First-principles data

Formula  Symmetry  Functional  Remark  Mixing energy relative to Cr3Pd2 and Fe3Pd2 in the I4/mmm structure [meV per atom]
CrFe5Pd4  Cmmm  RPA@PBEsol  doubtful: it includes the strain energy of another functional's geometry  57.87